Computed values

- amorphous InGaZnO4 (cooled at 270 K/ps), O atom (of a hydroxyl; neighbours Zn at 2.07 Å (which has 4 O), In at 2.17 Å (6 O), In at 2.29 Å (6 O); H at 0.991 Å; 0.99 Å from the defect) at interstitial H (charge -1; as a hydroxyl; nearest metals In at 2.5 Å, In at 2.5 Å, In at 2.8 Å, Zn at 2.8 Å and In at 3.0 Å): LAK on r²SCAN geometries (remark: such values missed their lab check; a learned potential made the glass; metals trap two of the electrons, and in HSE06 such forms are almost never as stable as charge +1) ¹⁷O C_Q -5.68 MHz, electric-field-gradient (EFG) asymmetry η 0.26